Simulation summary

| Crystal | Symmetry | Case | Functional | Result |
|---|---|---|---|---|
| Pd1 Pt1 Si2 | Pmn2<sub>1</sub> | Zn-on-Pt substitution, 25% Zn doping | DFT (PBEsol) | lattice constant a 3.560 Å; cell length b 5.520 Å; unit cell dimension c 6.007 Å; average of the 10 shortest interatomic distances from the doping site 2.643 Å; ΔV/V (per-atom volumes) 0.243 % |
| C1 N5 Ta2 W4 | Cm | O-on-N substitution (site 2 of 5), 20% O doping | DFT (r2SCAN) | lattice constant a 5.886 Å; cell length b 5.723 Å; unit cell dimension c 7.740 Å; ΔV/V (per-atom volumes) 2.436 % |